Zn at the Σ5 (210)[001] symmetric tilt grain boundary in fcc Cu, substituting for Cu, 1.17 solute atoms per nm² by DFT (r2SCAN) => shortest Zn-Cu distance 2.62 Å, Bader charge of the Zn solute 0.27 e, expansion normal to the boundary, relative to the clean one 0.03 Å